Calculated properties

otherwise hydrogen-terminated Si(110) surface, band of the bend of GeH bonded to Si (one mode per cell) at the reacting site after the step GeH3* → GeH* + H2(g) (at two bonded surface atoms (Si-GeH3 and Si-H)), computational cell 1.3 nm² in area / r2SCAN+rVV10 (remark: the product may have lower forms) / harmonic wavenumber 542 cm⁻¹ / harmonic wavenumber with deuterium substituted for hydrogen 414 cm⁻¹
bulk ScF3 (space group Pm-3m), etch reaction ScF3(s) + NH3(g) → ScF3(NH3)(g) / HSE06-D3(BJ)//r2SCAN+rVV10 (remark: only r2SCAN+rVV10 has a lab check's verdict) / ΔE_rxn per atom removed (overall reaction) 2.22 eV
SiMe2Cl2 adsorbed on bare NiAl(110), non-dissociative adsorption, θ = 1.08 nm⁻² / vdW-DF2 (remark: the same calculation in r2SCAN+rVV10 missed its lab check; at best metastable, as a reacted form is lower in r2SCAN+rVV10) / E_slab+ads − E_slab − E_ads,free -0.38 eV
HF on the fully Si–OH terminated 4H-SiC(0001) surface, non-dissociative adsorption, θ = 1.02 nm⁻² / ωB97M-V//r2SCAN+rVV10 (remark: not checked against measurements; an idealized termination) / E_slab+ads − E_slab − E_ads,free -0.43 eV